Simulation summary

crystal & symmetry & functional & volume [Å³/atom] \\
\hline
ScZr2CS2 & R-3m & r²SCAN & 16.2 \\